DFT results

PBEsol ΔSCF on r2SCAN+rVV10 geometries gives a surface Co atom (bonded to 9 Co, and to 2 O of the adsorbate; 0.2 Å above the adsorbate-free surface's top heavy atom) beside reacted H2O2 (split into 2 × OH (on Co)) on clean Co(0001) (coverage 1.19 per nm²) (remark: other products may be lower; about the mean of a spin-split line) a XPS chemical shift of Co 2p3/2 from the substrate component of -0.17 eV.
PBEsol ΔSCF on r2SCAN+rVV10 geometries gives a surface Co atom (bonded to 7 Si, and to Zr of the adsorbate; 0.6 Å below the adsorbate-free surface's top heavy atom; one of 3 alike) beside intact adsorbed Zr(NMe2)4 on clean Si-Co-Si trilayer-terminated CoSi2(111) (coverage 0.91 per nm²) (remark: its lab check passed, but had no case like this) a XPS chemical shift of Co 2p3/2 from the substrate component of -0.15 eV.